L12 ZrPt3 (Pm-3m), (110) surface
functional: r2SCAN+rVV10
γ$_{surf}$: 2.69 J/m^2

BaLaNb2O3N3 (P1), (1-10) surface
functional: r2SCAN
γ$_{surf}$: 1.33 J/m^2

Ge$_3$SiO$_8$(10-11) surface (P3$_2$21)
functional: r2SCAN
γ$_{surf}$: 1.59 J/m^2

YKTe$_2$(10-14) surface (R-3m)
functional: r2SCAN
γ$_{surf}$: 0.31 J/m^2

bismuth pyrotitanate(01-11) surface (P3$_2$)
functional: r2SCAN
γ$_{surf}$: 0.87 J/m^2

cesium aluminate(010) surface (Cmce)
functional: r2SCAN
γ$_{surf}$: 0.14 J/m^2

Ag$_5$YBa$_2$S$_6$(20-1) surface (C2/m)
functional: r2SCAN
γ$_{surf}$: 0.55 J/m^2

Fe3Al2Si3 (P-1), (10-2) surface, no spin
functional: r2SCAN
γ$_{surf}$: 2.10 J/m^2

RbAlTe2 (I4/mcm), (211) surface
functional: r2SCAN+rVV10
γ$_{surf}$: 0.35 J/m^2

TaOF$_2$(110) surface (P4/mmm)
functional: r2SCAN+rVV10
γ$_{surf}$: 0.21 J/m^2

magnesium telluride(01-12) surface (R-3m)
functional: r2SCAN+rVV10
γ$_{surf}$: 0.59 J/m^2

Ti3SeS5 (Pmn21), (011) surface
functional: r2SCAN+rVV10
γ$_{surf}$: 0.35 J/m^2

AlSF (I-4m2), (114) surface
functional: r2SCAN
γ$_{surf}$: 0.57 J/m^2

ZnMgBr$_4$(001) surface (P2$_1$/c)
functional: r2SCAN
γ$_{surf}$: 0.09 J/m^2

Cu$_8$GeTeS$_5$(100) surface (Pmn2$_1$)
functional: r2SCAN
remark: perhaps lowered by a distortion
γ$_{surf}$: 0.23 J/m^2

GeTeO$_5$(22-1) surface (C2/c)
functional: r2SCAN
γ$_{surf}$: 1.12 J/m^2

TcZr$_8$(10-11) surface (R-3)
functional: r2SCAN
γ$_{surf}$: 1.62 J/m^2

NaCs$_2$SbCl$_6$ double perovskite(100) surface (Fm-3m)
functional: r2SCAN+rVV10
γ$_{surf}$: 0.24 J/m^2

RhTaGe(210) surface (F-43m)
functional: r2SCAN+rVV10
γ$_{surf}$: 2.75 J/m^2

AlMn$_6$Si(100) surface (P4/mmm)
functional: r2SCAN
γ$_{surf}$: 1.98 J/m^2

WO3 (Cc), (110) surface
functional: r2SCAN+U
remark: may be polar
γ$_{surf}$: 0.69 J/m^2

CdIn (I41/a), (211) surface
functional: r2SCAN
γ$_{surf}$: 0.44 J/m^2

CdTe$_2$(101) surface (Pnnm)
functional: r2SCAN+rVV10
γ$_{surf}$: 0.32 J/m^2

NaPbPt6O8 (Pm-3), (221) surface
functional: PBEsol
γ$_{surf}$: 1.23 J/m^2